r2SCAN meta-GGA gives chalcopyrite LiInSe₂ (I4̄2d) an atomic volume of 26.3 Å3/atom. PET-OMat-S (machine-learned potential) gives Ge₃C (P4̄m2) an elastic stiffness c44 of 70.83 GPa, a VRH Poisson's ratio of 0.273, a Vickers hardness predicted by an empirical model of 7.402 GPa, a polycrystalline longitudinal sound velocity of 5.353 km s⁻¹, a speed of sound (shear waves, polycrystal) of 2.991 km s⁻¹ and a Debye temperature ΘD from the average sound velocity of 382.4 K. DFT (PBE) predicts that ZrMnSi (Pmc2₁) has a net magnetic moment μ of 0.00 μB/atom. DFT (PBEsol) gives Pb₅As (R32) an atomic volume of 27.8 Å3/atom. PET-OMat-S (machine-learned potential) predicts that HfZr₂Ti₃N₆ (C2/m) (under biaxial strain of -1% in the (001) plane) has a strain energy Es of 3.383 meV/atom and an average in-plane stress (σxx + σyy)/2 (tensile > 0) of -5.014 GPa. LAK gives CsPt₂Se₃ (R3̄m) (same cell size and shape as CsPt₂S₃) (remark: doubtful) a reciprocal of the direction-averaged inverse hole effective mass of 1.201 m0. DFT (PBE) predicts that CdPbSSe (P3m1) (same cell size and shape as CdHgSSe) has a reciprocal of the direction-averaged inverse hole effective mass of 0.632 m0. HSE06@PBE predicts that a sheet of TlGaSe2 (remark: doubtful) has a VBM depth below vacuum of 5.66 eV. RPBE predicts that a 2D form of ZrSnSe₄ has a theoretical bandgap energy of 0.00 eV. PET-OMat-S (machine-learned potential) gives MnFe3PdNi3 (P4mm) a compression modulus of 178 GPa. HSE06 hybrid DFT predicts that a sheet of CaH2O2 has a theoretical bandgap energy of 5.06 eV. rev-vdW-DF2 gives WVS₂Se₂ (P3m1) an a of 3.238 angstrom, a lattice parameter c of 12.46 angstrom, a density of 6.706 g/cc, an average nearest-neighbor distance ⟨dNN⟩ of 2.428 angstrom, a minimum distance from W to its nearest neighbors of 2.421 angstrom and a largest W–ligand distance in the first coordination shell of 2.542 angstrom.